At the r²SCANh level, In16 O48 Sb1 Sc15 (R3, no. 146) (spin polarization neglected) shows an energy of formation of -2.74 eV/atom.

At the r2SCAN meta-GGA level, Fe3 Si1 Zr2 (Cmcm, no. 63) shows an energy of formation of -0.43 eV/atom.

According to r²SCAN+U, β′-MoO3 has an energy of formation of -1.90 eV/atom. As measured, MoO3 (MoO3 type, Pnma) has a formation enthalpy of -745.6 kJ/mol, or -1.932 eV/atom (298 K).

At the HSE06 hybrid DFT level, Cd3 Mg1 S4 (Pmn2_1, no. 31) shows an energy of formation of -0.98 eV/atom.

According to r2SCAN meta-GGA, B1 Mo1 Nd1 O6 (P2_1/c, no. 14) has an energy of formation of -2.79 eV/atom.

At the r2SCAN meta-GGA level, wurtzite CdTe (P63mc) shows an energy of formation of -0.57 eV/atom. Experiment gives CdTe (ZnS type, F-43m) a formation enthalpy of -102.5 kJ/mol (298 K).

At the r²SCAN+rVV10 level, Ir1 Se1 Sn1 (P2_1/c, no. 14) shows an energy of formation of -0.47 eV/atom.

At the r2SCAN meta-GGA level, Fe7 Pt1 Se16 (R-3, no. 148) shows an energy of formation of -0.25 eV/atom.

According to r2SCAN meta-GGA, Hf8 Ni1 Sb5 Zr2 (I422, no. 97) has an energy of formation of -0.59 eV/atom.

According to r2SCAN meta-GGA, FeB2O4 (C2/c) has an energy of formation of -2.20 eV/atom.

According to r2SCAN meta-GGA, Al1 Ca1 La1 O4 (Cmcm, no. 63) has an energy of formation of -3.47 eV/atom.

According to r²SCAN+rVV10, Au1 La1 Tl2 (I4/mmm, no. 139) has an energy of formation of -0.55 eV/atom.

According to r2SCAN meta-GGA, Fe5Pt6Al (Cmmm) has an energy of formation of -0.46 eV/atom.

At the r2SCAN meta-GGA level, Sm2RuOs3 (P63/mmc) shows an energy of formation of -0.25 eV/atom.

According to r2SCAN meta-GGA, Hf5 Sc1 Si4 (P4/m, no. 83) has an energy of formation of -0.81 eV/atom.

At the r2SCAN meta-GGA level, Ge1 O20 Sb12 (I23, no. 197) shows an energy of formation of -1.38 eV/atom.

At the r²SCAN+rVV10 level, Cu1 In2 P1 Se2 (I-4m2, no. 119) shows an energy of formation of -0.47 eV/atom.

According to r2SCAN meta-GGA, Co5 Mn4 Zn1 (P4/mmm, no. 123) has an energy of formation of -0.07 eV/atom.

At the r²SCAN+U level, Fe1 Li1 O10 Si4 (P2/c, no. 13) shows an energy of formation of -2.82 eV/atom.

At the r2SCAN meta-GGA level, Ta6Co16Si7 (Fm-3m) shows an energy of formation of -0.48 eV/atom.

At the r2SCAN meta-GGA level, C3 N2 Ti8 (C2/m, no. 12) shows an energy of formation of -1.18 eV/atom.

According to optB86b-vdW, Ta2Se (P-3m1) has an energy of formation of -0.17 eV/atom.

At the r²SCAN+rVV10 level, K1 Na1 Te1 (Pnma, no. 62) shows an energy of formation of -1.21 eV/atom.

At the r2SCAN meta-GGA level, BaGd2Te4 (Pnma) shows an energy of formation of -1.82 eV/atom.

At the r²SCAN+rVV10 level, Ag1 Ba1 In1 Sn2 (I-4m2, no. 119) shows an energy of formation of -0.45 eV/atom.

According to r2SCAN meta-GGA, O6 Pb2 Pt1 (Pnnm, no. 58) has an energy of formation of -0.87 eV/atom.

At the r²SCAN+U level, Cd1 Ni8 O16 Zn7 (R-3m, no. 166) shows an energy of formation of -1.37 eV/atom.

According to r²SCANh, Au8 Ni1 S16 Sc7 (C2/m, no. 12) has an energy of formation of -1.28 eV/atom.

At the r2SCAN meta-GGA level, Ge4 Th2 Zr3 (P2_1/c, no. 14) shows an energy of formation of -0.94 eV/atom.

At the r²SCAN+U level, Ba2 O9 V3 (P2_1, no. 4) shows an energy of formation of -2.85 eV/atom.

At the r2SCAN meta-GGA level, Sc5 Te2 (Cmcm, no. 63) shows an energy of formation of -0.75 eV/atom.

According to r2SCAN meta-GGA, C3 O1 Zr4 (C2/m, no. 12) has an energy of formation of -1.53 eV/atom.